SnPb3Se2Te2 (Pm) by SevenNet-0 (machine-learned potential) -> E_f -0.5 eV atom⁻¹
trigonal N2TiZr (P3m1, #156) by DFT (r2SCAN) -> E_f -1.9 eV atom⁻¹
orthorhombic AgInO (Cmme, #67) by DFT (PBEsol) -> E_f -0.3 eV atom⁻¹
monoclinic BiGeTe2 (C2/m, #12) by DFT (PBE) (remark: doubtful) -> E_f 0.0 eV atom⁻¹
rhombohedral As3B3GaSb (R3m, #160) by PBE+D3 (remark: doubtful: it includes the strain energy of another functional's geometry) -> E_f 0.2 eV atom⁻¹
PbTiSe3 (Amm2) by MACE-MPA-0 (machine-learned potential) -> E_f -0.7 eV atom⁻¹
GeSi2N4 (Cc) by PET-OMAD-S (machine-learned potential) -> E_f -0.8 eV atom⁻¹
SnPbSSe (Pm) by rev-vdW-DF2 -> E_f -0.5 eV atom⁻¹
CsAlBrF2 (Imm2) by DFT (PBE) -> E_f -2.4 eV atom⁻¹
trigonal O4SnZn3 (P3m1, #156) by PBEsol+D3 (remark: doubtful: it includes the strain energy of another functional's geometry) -> E_f -1.3 eV atom⁻¹
Zr5CuSn3 (P63/mcm) by SevenNet-l3i5 (machine-learned potential) -> E_f -0.5 eV atom⁻¹
Mg2NiOF4 (Cmc21) by PBE+U -> E_f -3.1 eV atom⁻¹
monoclinic CdO3Sn (C2/m, #12) by DFT (PBEsol) -> E_f -1.4 eV atom⁻¹
EuInGa2 (I41/amd) by PBE+U -> E_f -0.4 eV atom⁻¹
A15 Cr3Si by PET-OMat-S (machine-learned potential) -> E_f -0.3 eV atom⁻¹; vs expt.: formation enthalpy -30 kcal/mol (298 K)
monoclinic NbS8ScSr4 (C2/m, #12) by MACE-MPA-0 (machine-learned potential) -> E_f -1.7 eV atom⁻¹
cubic O6SnSrTiZr (F-43m, #216) by DFT (PBE) (remark: doubtful: it includes the strain energy of another functional's geometry) -> E_f -2.7 eV atom⁻¹
rhombohedral CoRu (R-3m, #166) by DFT (PBE) (remark: not the ground state) -> E_f 0.2 eV atom⁻¹
delta-Al3Pd2 (P-3m1, #164) by DFT (PBEsol) -> E_f -0.8 eV atom⁻¹
orthorhombic N2NbV (Ama2, #40) by DFT (PBE) -> E_f -1.1 eV atom⁻¹
orthorhombic GeSiTaTi (Pmmm, #47) by DFT (PBEsol) -> E_f -0.4 eV atom⁻¹
3R-NbS2 (R3m, #160) by PBE+D3(BJ) -> E_f -1.2 eV atom⁻¹; vs expt.: NbS2 (phase not stated): formation enthalpy -356 kJ/mol (298.15 K)
monoclinic HfO4Zr (P21, #4) by DFT (PBEsol) -> E_f -3.6 eV atom⁻¹
rhombohedral AlAsGaSb (R3m, #160) by PET-MAD-S 1.6 (machine-learned potential) -> E_f -0.4 eV atom⁻¹